DFT results

V2O5 (P-1) / PBE+D3(BJ) (remark: doubtful) / hole conductivity effective mass (directional harmonic mean) 3.073 m0
rock salt GeSe (Fm3̄m, #225) / CHGNet 0.3.0 (machine-learned potential) / longitudinal sound velocity v_l (polycrystalline) 3.376 km s⁻¹ / polycrystalline shear wave velocity 1.628 km s⁻¹ / Debye temperature from elastic constants 192.4 K